Simulation summary

PBE predicts that MgHg2Te3 [I-4m2] has a stiffness matrix element C33 of 42.92 GPa, a stiffness matrix element C44 of 17.47 GPa, an isotropic Poisson ratio (VRH) of 0.334, a longitudinal acoustic velocity (polycrystalline average) of 2.868 km/s, a polycrystalline shear wave velocity of 1.431 km/s and an elastic-constant Debye temperature TD of 144.8 K.

r²SCAN predicts that Hf2TiC3 [P-3m1] has a stiffness matrix element C33 of 489.1 GPa, a stiffness matrix element C44 of 191.4 GPa, a ħω_p (directional average) of 3.722 eV, an intraband plasma energy for polarisation parallel to the basal plane of 3.696 eV, a Drude plasma energy ħω_p along the c axis of 3.774 eV and a product of resistivity and electron mean free path, averaged over directions of 25.99 10⁻¹⁶ Ω m².

PBEsol predicts that BaAlGeH [P3m1] (+1.6% [0001] uniaxial strain) has a stiffness matrix element C33 of 62.46 GPa, a stiffness matrix element C44 of 40.84 GPa, an E_strain of 0.823 meV atom⁻¹, an axial stress under uniaxial loading (tensile positive) of 0.859 GPa, an isotropic Poisson ratio (VRH) of 0.189 and a longitudinal acoustic velocity (polycrystalline average) of 4.625 km/s.

PBEsol gives Zn2SSe [P3m1] (-1.5% biaxial strain in the (0001) plane) a stiffness matrix element C33 of 147.3 GPa, a stiffness matrix element C44 of 24.69 GPa, an E_strain of 5.092 meV atom⁻¹, an average of the two in-plane principal stresses (tension taken as positive) of -2.264 GPa, an isotropic Poisson ratio (VRH) of 0.326 and a longitudinal acoustic velocity (polycrystalline average) of 4.904 km/s.